Q: What does RPBE//r2SCAN+rVV10 give for the etch step CH3F(g) → CH3 (on 1 O) + F (on 1 Ti) (CH3F breaking its C-F bond) on bare rutile-phase TiO2(110) slab (A = 1.15 nm² per surface cell) (remark: not checked against measurements; sensitive to the slab's thickness)?
A: The adsorption energy before reaction (negative if bound) is -0.03 eV and the reaction energy (from the separated reactants to the product) is -0.96 eV.

Task: estimate the HSE06 on r2SCAN geometries result for potassium interstitial in amorphous TiO2 (net charge +1, Fermi energy at midgap, cell average over ground-state sites) (remark: not checked against measurements; a learned potential made the glass).
Answer: solution energy (against a free K atom) -4.01 eV

Task: estimate the PBE0-D3(BJ)//ωB97X-D3(BJ) result for the prereaction complex for gas-phase formation of AlH(NH2NH)(CH3) and CH4 from AlH(CH3)2 and N2H4 by protonolysis (2S+1 = 1) (remark: not checked against measurements).
Answer: enthalpy at 298 K relative to the separated reactants -111.9 kJ/mol

Q: What does rev-vdW-DF2//r2SCAN+rVV10 give for the reaction AsH2* → AsH* + H* (decomposition of an adsorbed fragment; the group's H moves to a surface As atom that is three or more bonds from its site, and its As atom bonds to a surface Ga atom that is two bonds from its site) at a threefold atom at the trench's edge and the dimer atom that it bears (Ga-AsH2 and As-H) on otherwise bare β2(2×4)-reconstructed GaAs(001) surface (lateral cell area of 2.55 nm²) (remark: r2SCAN+rVV10 missed its lab check on barriers)?
A: The activation barrier is 1.28 eV and the reverse barrier is 0.70 eV.

Task: estimate the DFT (r2SCAN) result for an In atom (bonded to 5 O; 3.65 Å from the defect) at interstitial H (charge -1; as a hydroxyl; nearest metals Zn at 2.3 Å, Zn at 2.5 Å, In at 2.6 Å, In at 2.6 Å and In at 2.9 Å) in amorphous In-Ga-Zn oxide (In:Ga:Zn = 3:1:2) (remark: not checked against measurements; a learned potential made the glass; it may ionize in a larger cell; metals trap two of the electrons, and in HSE06 such forms are almost never as stable as charge +1; without the cell's charged background, about 0.2 eV higher per unit of positive charge; with the core hole its sign may differ).
Answer: initial-state In 1s binding-energy shift (relative to its element's mean in the defect-free film) 0.42 eV and initial-state In 1s binding-energy shift (relative to the same atom without the defect) 0.22 eV

Task: estimate the DFT (r2SCAN) result for substitutional Ir on the In site (Ir_In) in IGZO in R3m, No. 160.
Answer: Bader charge of the Ir atom (defect charge +3) 2.23 e, Bader charge of the Ir atom (defect charge +2) 2.06 e, Bader charge of the Ir atom (defect charge +1) 1.79 e and Bader charge of the Ir atom (defect charge 0) 1.43 e

Q: What does rev-vdW-DF2 give for the reaction Al(CH3)Cl2* → AlCl2* + CH3* on Rh(111)?
A: The Al-C distance in the transition state (breaking bond) is 2.37 Å, the magnitude of the transition state's imaginary frequency (rigid slab) is 32 cm-1, the net Bader charge on the adsorbate in the transition state is 0.47 e and the zero-point correction to the forward barrier is -0.02 eV.

Task: estimate the PBEsol on HSE06 geometries result for a N–O defect pair (N_i–O_i) in diamond cubic elemental silicon (charge 0, spin 1/2, about Cs symmetry, nucleus: Si with 1 N at 1.75 Å and 3 Si at 2.32 to 2.42 Å, 2.72 Å from the atom with the most spin) (remark: this charge is never the stable one).
Answer: net spin on the atom (in its Voronoi cell) 0.027 electrons

Q: What does r2SCAN+rVV10 give for the polar Pca2₁ phase of HfO2 with 12.5 cat.% Y and F on 6.25% of anion sites (no applied stress, one quasirandom Hf28Y4O60F4 supercell, single-domain homogeneous reversal by way of the T phase (P4_2/nmc))?
A: The mean travel of the anions relative to the cations is 0.555 Å and the effective charge of an anion over its travel is -1.83 e.

Task: estimate the r2SCAN-D4//ωB97X-D3(BJ) result for the gas-phase ion-pair formation e⁻ + Y(SiH3)Cl2 → YCl2⁺ + SiH3⁻ + e⁻ (remark: not checked against measurements).
Answer: thermochemical threshold energy at 0 K 7.55 eV

Q: What does RPBE on r2SCAN+rVV10 geometries give for one chromium atom on an unsupported 1T-HfS2 monolayer with two sulfur vacancies, one on each side, at the closest possible distance (remark: not checked against measurements)?
A: The barrier to pass through the sheet from where it lands is 1.76 eV.

Q: What does transition-state theory with Eckart tunneling on CCSD(T)//ωB97X-D3(BJ) give for the gas-phase abstraction PtCl2(CO)2 + CH3 → PtCl(CO)2 + CH3Cl (remark: not checked against measurements; strong spin-orbit coupling is left out; its basis overbinds saddles with such heavy atoms, so the barrier is probably too low)?
A: The log10 of the rate constant in cm³ molecule⁻¹ s⁻¹ (100 °C, high-pressure limit) is -20.7, the log10 of the rate constant in cm³ molecule⁻¹ s⁻¹ (200 °C, high-pressure limit) is -18.9, the log10 of the rate constant in cm³ molecule⁻¹ s⁻¹ (300 °C, high-pressure limit) is -17.7 and the log10 of the rate constant in cm³ molecule⁻¹ s⁻¹ (400 °C, high-pressure limit) is -16.8.